Computed values

At the r2SCAN meta-GGA level, Ba2 Ru1 S6 Sr1 [I4/m] (under 4.5 GPa) (remark: doubtful: the average over energy may be far from the value at the Fermi level itself, and can even change the other way) shows an average DOS within approximately ±0.2 eV of the Fermi level of 0.312 states/eV per atom. At the PBEsol+SOC level, Ca2 Pt1 Rh3 [R-3m] (under 5 GPa) shows an average DOS within approximately ±0.2 eV of the Fermi level of 0.801 states/eV per atom.